Within r2SCAN meta-GGA, TaFeIrZn (F-43m, cubic) is found to have a Fermi-level DOS projected onto Ta 5d orbitals (per eV per Ta atom) of 0.28, a Fermi-level DOS projected onto Fe 3d orbitals (per eV per Fe atom) of 1.78, a Fermi-level DOS projected onto Ir 5d orbitals (per eV per Ir atom) of 0.42 and a Fermi-level DOS projected onto Zn 3d orbitals (per eV per Zn atom) of 0.021.

Within r2SCAN meta-GGA, ordered Ge0.5Si0.5S2 (I-4, tetragonal) is found to have a dE_g/dP of -72.5 meV/GPa, a calculated volumetric deformation potential of the energy gap of 1.81 eV, a calculated aV (lowest direct gap) of -0.28 eV and a K of 25.0 GPa.

Within r2SCAN+rVV10, LiTlHg2Br6 (C2/c, monoclinic) is found to have an average volume per atom of 33.1 Å³/atom.

Bi2NiZrO6 (P2_1/c, monoclinic) was studied in r2SCAN+U, where its absolute local spin moment on Ni including SOC equals 1.72 μB.

Within r2SCAN+rVV10, C8H7Cl4N2O2 (P21/m) is found to have a σ_abs/V for a small spherical nanoparticle in water at λ = 400–700 nm of 3.9 μm²/μm³ and a σ_abs/V for a small spherical nanoparticle in water at λ = 700–1350 nm of 0.61 μm²/μm³.

Ba4Cu3Zn (Pmm2, orthorhombic) was studied in r2SCAN meta-GGA, where its plasma frequency equals 2.72 eV, its rms Fermi velocity ⟨v_F²⟩^(1/2) equals 3.77 ×10⁵ m/s, its ρ0 × λ equals 27.1 ×10⁻¹⁶ Ω m², its minimum plasma frequency equals 2.37 eV, its ħω_p (max) equals 2.97 eV and its best-axis ρλ equals 23.9 ×10⁻¹⁶ Ω m².

C14H18Cl2CrN2 (P-1, triclinic) was studied in r2SCAN+rVV10, where its ⟨q_Bader⟩(N) equals -1.36 e, its ⟨q_Bader⟩(H) equals 0.06 e, its ⟨q_Bader⟩(Cr) equals 1.35 e, its ⟨q_Bader⟩(C) equals 0.13 e and its ⟨q_Bader⟩(Cl) equals -0.72 e.

Ni2PtCu (I4/mmm, tetragonal) was studied in r2SCAN meta-GGA, where its ⟨q_Bader⟩(Ni) equals 0.22 e, its ⟨q_Bader⟩(Pt) equals -0.66 e and its ⟨q_Bader⟩(Cu) equals 0.22 e.

Within r2SCAN meta-GGA, CaNb2O6 (calcium metaniobate) (P-31m, trigonal) is found to have a calculated aV (lowest direct gap) of -0.63 eV and a K of 96.3 GPa.

C5H9NOS (P21/c) was studied in r2SCAN+rVV10 shifted to the HSE06 gap, where its direct absorption onset at α = 1 μm⁻¹ equals 5.11 eV, its calculated absorption threshold measured from the band-gap energy equals 0.06 eV, its direct absorption onset at α = 10 μm⁻¹ equals 5.37 eV, its linear absorption coefficient (direct transitions, 589 nm) equals 0.00 per μm and its maximum theoretical PV efficiency for a 0.5-micrometer-thick absorber (direct absorption only) equals 0.0 %.

C16H19ClFN (P-1, triclinic) was studied in r2SCAN+rVV10, where its closest H–N contact distance equals 1.06 Å, its closest C–H contact distance equals 1.08 Å, its NN C–C separation equals 1.39 Å, its closest C–F contact distance equals 1.41 Å and its closest H–Cl contact distance equals 1.97 Å.

Rh3PtGa2 (P2/m, monoclinic) was studied in r2SCAN meta-GGA, where its closest Rh–Ga contact distance equals 2.54 Å and its closest Pt–Ga contact distance equals 2.63 Å.

Within r2SCAN meta-GGA, MgZr4Ir5 (P4/mmm, tetragonal) is found to have a mean Mg Bader volume of 5.3 Å3, a mean Zr Bader volume of 12.4 Å3 and a mean Ir Bader volume of 23.7 Å3.

HfIrPtZn (I-4m2, tetragonal) was studied in r2SCAN meta-GGA, where its mean Hf Bader volume equals 11.6 Å3, its mean Ir Bader volume equals 20.0 Å3, its mean Pt Bader volume equals 19.7 Å3 and its mean Zn Bader volume equals 11.3 Å3.

Within r2SCAN meta-GGA, ordered Ta0.8Nb0.2Mo (P4/mmm, tetragonal) is found to have an unscreened intraband plasma energy of 7.84 eV, an unscreened plasma energy (minimum over polarisation directions) of 7.54 eV, a lowest-energy plasmon of 11.34 eV, a LSPR quality factor −ε′/ε″ (λ = 633 nm) of 0.19, a solar absorptivity of the opaque material of 33 % and a visible light transmission (VLT) through a 10 nm film of 25 %.

Na2MoF8 (P1, triclinic) was studied in r2SCAN shifted to the HSE06 gap, where its direct absorption onset at α = 1 μm⁻¹ equals 5.04 eV, its calculated absorption threshold measured from the band-gap energy equals 0.61 eV, its direct absorption onset at α = 10 μm⁻¹ equals 5.25 eV, its linear absorption coefficient (direct transitions, 589 nm) equals 0.00 per μm and its maximum theoretical PV efficiency for a 0.5-micrometer-thick absorber (direct absorption only) equals 0.0 %.

Within r2SCAN meta-GGA, Ca(BF4)2 (C2/c) is found to have a ⟨q_Bader⟩(Ca) of 1.74 e, a ⟨q_Bader⟩(B) of 2.52 e and a ⟨q_Bader⟩(F) of -0.85 e.

Within r2SCAN meta-GGA, La6Ni3Cu (P21/m) is found to have a NN Ni–Ni separation of 2.46 Å, a closest La–Ni contact distance of 2.72 Å and a closest Ni–Cu contact distance of 2.89 Å.

Within r2SCAN + spin-orbit coupling, Cs2HgTe (Fm-3m, cubic) is found to have a valence-band spin-orbit splitting ΔSO of 0.62 eV, a SOC-induced valence-band spin splitting of 0.00 meV, a linear spin-splitting coefficient for holes of 0.00 eV Å, a conduction-band spin splitting Δc of 0.00 meV and a spin-splitting parameter α of the conduction band of 0.00 eV Å.

Within r2SCAN+U, K3Ra2UO6 (C2/m, monoclinic) is found to have a spin splitting between the valence band edges of 1.33 eV and a spin splitting between the conduction band edges of 0.01 eV.

Within r2SCAN meta-GGA, Y6C3OS2 (C2/m, monoclinic) is found to have a σ_abs/V for a small spherical nanoparticle in water at λ = 400–700 nm of 13 μm²/μm³ and a σ_abs/V for a small spherical nanoparticle in water at λ = 700–1350 nm of 4.7 μm²/μm³.

Within r2SCAN meta-GGA, Nb3Sb2S6 (P6_3/mcm, hexagonal) is found to have a closest Nb–S contact distance of 2.46 Å and a closest Sb–S contact distance of 2.73 Å.

Cs2KInCl6 (Fm-3m) was studied in r2SCAN+rVV10, where its modulus of rigidity equals 10.3 GPa, its Young's modulus of elasticity equals 26.7 GPa, its Poisson coefficient equals 0.30, its calculated density equals 3.28 g cm⁻³, its K equals 22.5 GPa and its elastic anisotropy (universal index) equals 2.3.

Within HSE06 hybrid DFT, ThVO4Br (C2/m) is found to have a calculated Eg (direct) of 3.01 eV, a calculated energy gap including spin-orbit interaction of 2.84 eV and a calculated SOC-corrected minimum direct gap of 2.98 eV.

Cs3LiTi7O16 (P1, triclinic) was studied in r2SCAN meta-GGA, where its calculated energy band gap equals 3.36 eV.

KBaOF (R3m, rhombohedral) was studied in r2SCAN shifted to the HSE06 gap, where its direct absorption onset at α = 1 μm⁻¹ equals 5.41 eV, its calculated absorption threshold measured from the band-gap energy equals 0.75 eV, its direct absorption onset at α = 10 μm⁻¹ equals 5.86 eV, its linear absorption coefficient (direct transitions, 589 nm) equals 0.00 per μm and its maximum theoretical PV efficiency for a 0.5-micrometer-thick absorber (direct absorption only) equals 0.0 %.

Li4Tb3DyTe8 (R-3m, rhombohedral) was studied in r2SCAN+rVV10, where its effective hole mass parallel to the ab plane equals 1.1 m0 and its hole effective mass along [001] equals 0.28 m0.

Sc6CoAs2 (P-62m, hexagonal) was studied in r2SCAN meta-GGA, where its μ_Co equals 0.93 μB.

Within r2SCAN meta-GGA, Ca2MgAu3Al4 (P-4m2, tetragonal) is found to have a mean Ca Bader volume of 14.4 Å3, a mean Mg Bader volume of 7.0 Å3, a mean Au Bader volume of 37.5 Å3 and a mean Al Bader volume of 14.2 Å3.

C10H8Cl2MnN2 (Pban, orthorhombic) was studied in r2SCAN+rVV10 shifted to the HSE06 gap, where its n(0) equals 1.81, its high-frequency relative permittivity equals 3.28, its real part of the complex refractive index at 589 nm equals 1.86, its zero-frequency electronic birefringence Δn(0) equals 0.326, its double refraction for 589 nm light equals 0.367 and its Abbe number Vd equals 25.

Within r2SCAN meta-GGA, TiNbInC (P-6m2, hexagonal) is found to have a mean Ti Bader volume of 10.1 Å3, a mean Nb Bader volume of 14.6 Å3, a mean In Bader volume of 24.1 Å3 and a mean C Bader volume of 12.5 Å3.

Within r2SCAN shifted to the HSE06 gap, Li3Sc2NpSe6 (C2/m, monoclinic) is found to have a refractive index n for 589 nm light polarised almost normal to the a–b plane of 2.64, a refractive index at 589 nm in a direction 44° from the b axis of 3.18 and a real part of the refractive index at 589 nm with the electric field 44° off the a axis of 3.31.